Q: What does DFT-PBEsol give for CuH₃NBr [P2₁, No. 4]?
A: The enthalpy of formation is -0.44 eV/atom.
When CuH3NBr (phase not stated) is measured, the formation enthalpy is -52.3 kcal/mol, or -0.378 eV/atom (single crystal).

Task: estimate the MACE-MPA-0 (machine-learned potential) result for SrTa₂O₆ [P4/mmm, No. 123].
Answer: enthalpy of formation -3.18 eV/atom

Task: estimate the DFT-r2SCAN result for SrPdSe [I4₁md, No. 109].
Answer: enthalpy of formation -1.35 eV/atom

Q: What does MACE-MPA-0 (machine-learned potential) give for MnPd₂ [Pnma, No. 62]?
A: The enthalpy of formation is -0.27 eV/atom.